We ran PBE0-D3(BJ)//ωB97X-D3(BJ) on the gas-phase ion-pair dissociation e⁻ + SnCl₃ → SnCl₂⁺ + Cl⁻ + e⁻ (remark: not checked against measurements) and found that its thermochemical threshold at 0 K is 8.24 eV.
When CH₃C(O)O* + O* → CH₂C(O)O* + OH* on Rh(111) is calculated with RPBE//rev-vdW-DF2, the activation energy relative to the separately adsorbed reactants is 2.05 eV.